| Formula | System | Functional | Remark | Result |
|---|---|---|---|---|
| Al substituting for Hf paired with an O vacancy at the 180° domain wall on (010) in polar orthorhombic (Pca2₁) HfO₂ | wall: locally Pbca with tetragonal pattern reversed and polar layers in register, charge: +1, defect positions: (0, 0, 0) and (0.25, -0.25, -0.25) in nonpolar parent cell, site: O (CN 3), wall area per complex: 53 Å², wall motion: O crosses cation plane | PBEsol on r2SCAN+rVV10 geometries | not checked against measurements; a well on the path isn't counted; uncorrected for its images' field, which can attract the wall | Ea for domain-wall motion past the defect (overall, easy direction) 0.988 eV; overall energy barrier for the domain wall to pass the defect, harder direction 1.691 eV |
| Y substituting for Zr paired with an O vacancy at the 180° domain wall on (100) in polar orthorhombic (Pca2₁) ZrO₂ | with the tetragonal pattern reversed and the polar layers in register, charge +1, defect at (0, 0, 0) and (-0.25, -0.25, 0.25) of the non-polar parent's cell, 3-fold O site, one defect per 51 Å² of wall, wall moving with oxygen crossing the cation plane | r2SCAN on r2SCAN+rVV10 geometries | not checked against measurements; the wall slides freely from some places; uncorrected for its images' field, which can attract the wall | Ea for domain-wall motion past the defect (overall, easy direction) 1.196 eV; overall energy barrier for the domain wall to pass the defect, harder direction 1.268 eV |
| Y-doped 180° (010) domain wall (Y on the Hf site) in the polar orthorhombic Pca2_1 phase of Hf₀.₅Zr₀.₅O₂ | with the tetragonal pattern kept and the polar layers in register, cations ordered in planes that alternate along c, at +1% biaxial strain across the polar axis, charge -1, defect at (0, 0, 0) of the non-polar parent's cell, one defect per 53 Å² of wall, wall moving with oxygen staying in its cation tetrahedron | r2SCAN+rVV10 | not checked against measurements; uncorrected for its images' field, which can attract the wall | Ea for domain-wall motion past the defect (overall, easy direction) 0.303 eV; overall energy barrier for the domain wall to pass the defect, harder direction 0.308 eV |
| a vacancy of O at the 180° domain wall on (010) in polar orthorhombic (Pca21) HfO2 | with the tetragonal pattern kept and the polar layers in register, charge +2, defect at (0.25, 0.25, 0.25) of the non-polar parent's cell, 4-fold O site, one defect per 53 Å² of wall, wall moving with oxygen staying in its cation tetrahedron | HSE06 on r2SCAN+rVV10 geometries | not checked against measurements; the wall slides freely from some places; uncorrected for its images' field, which can attract the wall | Ea for domain-wall motion past the defect (overall, easy direction) 0.985 eV; overall energy barrier for the domain wall to pass the defect, harder direction 0.988 eV |
| double Sc-for-Al substitution, as a pair, at the (213̄0)-plane 180° domain wall in wurtzite AlN | an IDB* broken by a kink at every 2.5 cells, which steps forward by shifting these kinks along, carrying one defect of charge 0 on every 123 Å² of wall, placed at (0.333, 0.667, 0) and (-0.667, -0.333, 0) in the cell of the non-polar parent | LDA on r2SCAN+rVV10 geometries | not checked against measurements | Ea for domain-wall motion past the defect (overall, easy direction) 1.522 eV; overall energy barrier for the domain wall to pass the defect, harder direction 1.531 eV; activation energy for motion of an equal area of pristine domain wall 1.448 eV |
| V_O–Y_Hf defect associate at the (011) wall between head-to-tail 90° domains in polar Pca2₁ HfO₂ | a twin that exchanges b and c, by the operation (a,c,b), charge +1, defect at (0, 0, 0) and (0.25, -0.25, -0.25) of the non-polar parent's cell, 3-fold O site, one defect per 74 Å² of wall, wall moving with oxygen staying in its cation tetrahedron | r2SCAN on r2SCAN+rVV10 geometries | not checked against measurements; the periodic cell distorts the wall's potential step; the wall slides freely from some places; only estimated from the clean wall's barrier; uncorrected for its images' field, which can attract the wall | Ea for domain-wall motion past the defect (overall, easy direction) 0.730 eV; overall energy barrier for the domain wall to pass the defect, harder direction 0.731 eV |
| Al-for-Hf substitution at a (011)-plane 90° domain wall with head-to-tail polarization in the Pca2_1 phase of Hf₀.₅Zr₀.₅O₂ | a twin that exchanges b and c, by the operation (a,c,b), cations ordered in planes that alternate along a, charge -1, defect at (0, 0, 0) of the non-polar parent's cell, one defect per 75 Å² of wall, wall moving with oxygen staying in its cation tetrahedron | LDA on r2SCAN+rVV10 geometries | not checked against measurements; the periodic cell distorts the wall's potential step; the wall slides freely from some places; uncorrected for its images' field, which can attract the wall | Ea for domain-wall motion past the defect (overall, easy direction) 0.365 eV; overall energy barrier for the domain wall to pass the defect, harder direction 0.428 eV |
| head-to-tail 90° (101) domain wall in tetragonal PbTiO₃ containing a substitutional F_O defect | charge: +1, defect position (nonpolar parent cell): (0.5, 0.5, 0), domain-wall area per defect: 89 Å² | r2SCAN on r2SCAN+rVV10 geometries | not checked against measurements; the periodic cell distorts the wall's potential step; uncorrected for its images' field, which can attract the wall; a lower bound | Ea for domain-wall motion past the defect (overall, easy direction) 0.275 eV; overall energy barrier for the domain wall to pass the defect, harder direction 0.285 eV |
| a vacancy of O at the 180° domain wall on (010) in polar orthorhombic (Pca21) Hf0.5Zr0.5O2 | with the tetragonal pattern kept and the polar layers in register, cations ordered in planes that alternate along c, charge +2, defect at (0.25, 0.25, 0.25) of the non-polar parent's cell, 4-fold O site, one defect per 53 Å² of wall, wall moving with oxygen staying in its cation tetrahedron | r2SCAN+rVV10 | not checked against measurements; the wall slides freely from some places; uncorrected for its images' field, which can attract the wall | Ea for domain-wall motion past the defect (overall, easy direction) 0.914 eV; overall energy barrier for the domain wall to pass the defect, harder direction 0.985 eV |
| double Sc-for-Ga substitution, as a pair, at the (101̄0)-plane 180° domain wall in wurtzite GaN | zigzag IDB* wall, defect with q = 0 at (0.333, 0.667, 0) + (-0.333, 0.333, -0.5) (non-polar parent cell, fractional), A_wall = 99 Å² per defect, flat-wall switching path | r2SCAN+rVV10 | not checked against measurements | Ea for domain-wall motion past the defect (overall, easy direction) 3.677 eV; overall energy barrier for the domain wall to pass the defect, harder direction 3.704 eV; activation energy for motion of an equal area of pristine domain wall 3.439 eV |